Crystal	Symmetry	System	Functional	Remark	Substitution energy E_sub [eV]
SnSi₃	R3m, rhombohedral	Ge_Si (next to 3 Si and 1 Sn), site fraction 1/21	MS2	doubtful: it includes the strain energy of another functional's geometry	-0.14